Computed values

| crystal | symmetry | system | method | remark | result |
|---|---|---|---|---|---|
| SrCu2O4 | I41/a | - | PBEsol | - | bulk modulus B0 119 GPa |
| Al4AsSbBi2 | P2/m | at 1.5 GPa | PBEsol | - | minimum optical phonon frequency ω_min at the Γ point (imaginary modes negative) -33.44 cm-1 |
| ZnHgCdMgTe4 | Pm | - | PBEsol | - | aggregate compressional wave velocity VP 3.252 km s⁻¹; isotropic aggregate VS 1.605 km s⁻¹; θD from elastic constants 168.3 K |
| Mo2NbHf | Fm-3m | - | SCAN | - | density of electronic states g(E) within roughly 0.2 eV on either side of the Fermi level 1.094 states/eV per atom; avg. Fermi velocity vF 5.507 10⁵ m/s |
| Cd2Si2PSb3 | C2 | - | PBEsol0+SOC | - | V/N 26.8 Å3/atom |
| PtSSe | R-3m | - | HSE06+D3(BJ) | - | calculated electronic band gap 0.18 eV |
| SnNi3N | Pm-3m | +3% (111) biaxial strain | HISS | - | V/N 11.5 Å3/atom |
| CaAg2In | Fm-3m | at 1.5 GPa | HSE06 | - | V/N 21.5 Å3/atom |
| GaAu3Ba | I4mm | - | optB86b-vdW | doubtful: it includes the strain energy of another functional's geometry | heat of formation -0.58 eV/atom |
| Nb2MgSi2 | P4/mbm | - | BLYP | - | heat of formation -0.28 eV/atom |
| Cd2Zn2SeTe3 | R3m | - | PBEsol0+SOC | - | calculated electronic band gap 1.33 eV |
| TiSc | P-6m2 | SL with (m, n) = (1, 1) | SevenNet-l3i5 (machine-learned potential) | - | heat of formation 0.09 eV/atom |